beta-Ga2O3, technetium incorporated on the gallium sublattice, charge +2, spin 1, on the Ga site with 6 O at a mean 2.00 Å, about C1 symmetry, nucleus: Ga with 4 O at 1.82 to 1.87 Å, 3.39 Å from the atom with the most spin
functional: DFT-HSE06
⁶⁹Ga quadrupole coupling constant: 21.1 MHz
η: 0.03
site spin magnetisation (Voronoi-cell integration): 0.006 electrons
l = 0 projected spin population in the atom's PAW sphere: 0.002 electrons
site-projected net spin of p character (PAW sphere): 0.004 electrons
integrated d spin density inside the atomic PAW sphere: 0.002 electrons

hexagonal gallium nitride, defect pair of a Mn dopant on a Ga site and a Be interstitial defect (Mn$_{\mathrm{Ga}}$–Be$_{\mathrm{i}}$), charge +1, spin 5/2, about Cs symmetry, nucleus: Ga with 4 N at 1.91 to 1.97 Å, 3.21 Å from the atom with the most spin
functional: PBEsol on HSE06 geometries
⁶⁹Ga quadrupole coupling constant: 7.29 MHz
site spin magnetisation (Voronoi-cell integration): 0.014 electrons